DFT results

Within r²SCAN linear response, CaOs2O6 (space group R32) is found to have an energy width of the spin-wave dispersion from a linear-response (LR) calculation of 259 meV, a Curie-Weiss temperature from linear response of -660 K and a spin-wave speed c from linear-response exchange parameters of 90.9 km/s.

rhombohedral AgPdF3 (space group R-3c) was studied in r²SCAN linear response, where its energy width of the spin-wave dispersion from a linear-response (LR) calculation equals 206 meV, its Curie-Weiss temperature from linear response equals -618 K and its spin-wave speed c from linear-response exchange parameters equals 77.0 km/s.

Within r²SCAN linear response, tetragonal BaMnZnP2 (space group P4_2/mmc) is found to have an energy width of the spin-wave dispersion from a linear-response (LR) calculation of 105 meV, a Curie-Weiss temperature from linear response of -813 K and a spin-wave speed c from linear-response exchange parameters of 38.7 km/s.

monoclinic Cs3Co2Fe3O10 (space group C2) was studied in r²SCAN linear response, where its energy width of the spin-wave dispersion from a linear-response (LR) calculation equals 298 meV, its Curie-Weiss temperature from linear response equals -2063 K and its spin-wave speed c from linear-response exchange parameters equals 87.6 km/s.

Within r²SCAN linear response, monoclinic KV5S8 (space group Cm) is found to have an energy width of the spin-wave dispersion from a linear-response (LR) calculation of 318 meV, a Curie-Weiss temperature from linear response of 342 K, a spin-wave stiffness D from linear response of 639 meV Å² and a Curie temperature TC in the mean-field approximation (linear-response method) of 577 K.

Within r²SCAN linear response, tetragonal RbCoAlAs2 (space group P4_2/mmc) is found to have an energy width of the spin-wave dispersion from a linear-response (LR) calculation of 102 meV, a Curie-Weiss temperature from linear response of -415 K and a spin-wave speed c from linear-response exchange parameters of 44.4 km/s.

K2TcCl6 (space group Fm-3m) was studied in r²SCAN linear response, where its energy width of the spin-wave dispersion from a linear-response (LR) calculation equals 9 meV, its Curie-Weiss temperature from linear response equals -76 K and its spin-wave speed c from linear-response exchange parameters equals 6.5 km/s. Experiment gives it a Curie-Weiss temperature of -87 K (face-centred cubic, K2PtCl6 type).

Within r²SCAN linear response, orthorhombic distrontium cuprate (Sr2CuO3) (space group Immm) is found to have an energy width of the spin-wave dispersion from a linear-response (LR) calculation of 498 meV, a Curie-Weiss temperature from linear response of -345 K, a spin-wave speed c from linear-response exchange parameters of 292.5 km/s and a T_N^MFA (linear response) of 467 K.

cubic KPdF3 (space group Pm-3m) was studied in r²SCAN linear response, where its energy width of the spin-wave dispersion from a linear-response (LR) calculation equals 387 meV, its Curie-Weiss temperature from linear response equals -1041 K and its spin-wave speed c from linear-response exchange parameters equals 145.5 km/s.

rhombohedral TiVO3 (space group R-3) was studied in r²SCAN linear response, where its energy width of the spin-wave dispersion from a linear-response (LR) calculation equals 183 meV, its Curie-Weiss temperature from linear response equals -932 K, its spin-wave speed c from linear-response exchange parameters equals 59.1 km/s and its T_N^MFA (linear response) equals 904 K.

Within r²SCAN linear response, tetragonal Sr2NiH2O2 (space group I4/mmm) is found to have an energy width of the spin-wave dispersion from a linear-response (LR) calculation of 552 meV, a Curie-Weiss temperature from linear response of -1032 K and a spin-wave speed c from linear-response exchange parameters of 209.6 km/s.

Within r²SCAN linear response, chalcopyrite AgFeSe2 (space group I-42d) is found to have an energy width of the spin-wave dispersion from a linear-response (LR) calculation of 148 meV, a Curie-Weiss temperature from linear response of -1162 K and a spin-wave speed c from linear-response exchange parameters of 61.9 km/s.

Within r²SCAN linear response, SrLuCuCoO5 (space group P4mm) is found to have an energy width of the spin-wave dispersion from a linear-response (LR) calculation of 562 meV, a Curie-Weiss temperature from linear response of -1076 K and a spin-wave speed c from linear-response exchange parameters of 72.1 km/s.

Within r²SCAN linear response, NaFeS2 (space group I-42d) is found to have an energy width of the spin-wave dispersion from a linear-response (LR) calculation of 191 meV, a Curie-Weiss temperature from linear response of -1436 K, a spin-wave speed c from linear-response exchange parameters of 70.7 km/s and a T_N^MFA (linear response) of 1559 K.

cubic CoRh2Se4 (space group Fd-3m) was studied in r²SCAN linear response, where its energy width of the spin-wave dispersion from a linear-response (LR) calculation equals 75 meV, its Curie-Weiss temperature from linear response equals -282 K and its spin-wave speed c from linear-response exchange parameters equals 37.3 km/s.

tetragonal CaCrP (space group P4/nmm) was studied in r²SCAN linear response, where its energy width of the spin-wave dispersion from a linear-response (LR) calculation equals 210 meV and its Curie-Weiss temperature from linear response equals -2106 K.

tetragonal Sr3Fe2O4Cl2 (space group I4/mmm) was studied in r²SCAN linear response, where its energy width of the spin-wave dispersion from a linear-response (LR) calculation equals 93 meV, its Curie-Weiss temperature from linear response equals -582 K and its spin-wave speed c from linear-response exchange parameters equals 34.6 km/s.

monoclinic La3NdFe4O12 (space group Pm) was studied in r²SCAN linear response, where its energy width of the spin-wave dispersion from a linear-response (LR) calculation equals 103 meV, its Curie-Weiss temperature from linear response equals -823 K and its spin-wave speed c from linear-response exchange parameters equals 35.9 km/s.

tetragonal Ba2Ag2CoO2Se2 (space group I4/mmm) was studied in r²SCAN linear response, where its energy width of the spin-wave dispersion from a linear-response (LR) calculation equals 50 meV.

Within r²SCAN linear response, rhombohedral lithium osmate (LiOsO3) (space group R-3c) is found to have an energy width of the spin-wave dispersion from a linear-response (LR) calculation of 270 meV, a Curie-Weiss temperature from linear response of -797 K and a spin-wave speed c from linear-response exchange parameters of 84.0 km/s.

Within r²SCAN linear response, rhombohedral AcMoO3 (space group R-3c) is found to have an energy width of the spin-wave dispersion from a linear-response (LR) calculation of 192 meV, a Curie-Weiss temperature from linear response of -849 K and a spin-wave speed c from linear-response exchange parameters of 70.0 km/s.

Within r²SCAN linear response, monoclinic ferric selenide (Fe2Se3) (space group C2/m) is found to have an energy width of the spin-wave dispersion from a linear-response (LR) calculation of 296 meV, a Curie-Weiss temperature from linear response of -1317 K, a spin-wave speed c from linear-response exchange parameters of 95.4 km/s and a T_N^MFA (linear response) of 1852 K.